formula, space group, functional, compression modulus [GPa]
PbCd3Se2S2, "C2, no. 5", DFT-PBEsol, 35
IrInO4, "I41md, no. 109", DFT-HSE06, 218
ZrSn2S3Se3, "P3m1, no. 156", rVV10, 36
MgCd4ZnSe6, "P3m1, no. 156", DFT-PBEsol, 52
SrRuHgH6, R3m, DFT-PBEsol, 42
Pb3MgS3Se, "R3m, no. 160", PET-MAD-S 1.6 (machine-learned potential), 58
InAl2P2Sb, "Cm, no. 8", PET-OMAD-S (machine-learned potential), 65
HgHfI6, "R-3, no. 148", SevenNet-0+D3(BJ) (machine-learned potential), 23
HfAlC2, "P4/mmm, no. 123", DFT-PBEsol, 208
BaH4O2BrCl, "Cm, no. 8", MACE-MPA-0 (machine-learned potential), 17
BaPdPt2O6, Cmmm, GAM, 137
ScGaN2, "P-3m1, no. 164", DFT-PBEsol, 217
Zr2Zn2Ag2InAl, "P-4m2, no. 115", DFT-PBEsol, 114
TaNbW2, "P2/m, no. 10", DFT-PBEsol, 257
Mg2ScWO6, R3, DFT-PBEsol, 170
Cu2Ga2Se3S, "C2, no. 5", HSEsol, 77